## amorphous oxide with a metal composition of In:Ga:Zn = 2:3:1, O atom (bonded to 2 In and 1 Ga; to 2 In and 2 Ga without the defect; 3.92 Å from the defect) at interstitial H (charge -1; as a hydroxyl; nearest metals Ga at 2.4 Å, Ga at 2.5 Å, In at 2.6 Å, Ga at 2.7 Å and In at 2.9 Å)
r2SCAN meta-GGA results
remark: such values missed their lab check; a learned potential made the glass; it may ionize in a larger cell; metals trap two of the electrons, and in HSE06 such forms are almost never as stable as charge +1
nuclear quadrupole coupling constant C_Q of ¹⁷O: 3.59 MHz
asymmetry parameter η of the electric field gradient tensor: 0.45

## amorphous Ga-Zn-O with Ga:Zn = 5:1, O atom (bonded to 3 Ga; 2.50 Å from the defect) at interstitial H (charge -1; as H on metal; nearest metals Ga at 1.6 Å, Ga at 2.3 Å, Ga at 2.6 Å, Ga at 3.0 Å and Ga at 3.2 Å)
HSE06 on r²SCAN geometries results
remark: such values missed their lab check; a learned potential made the glass; usually not the lowest form at this charge
nuclear quadrupole coupling constant C_Q of ¹⁷O: 6.23 MHz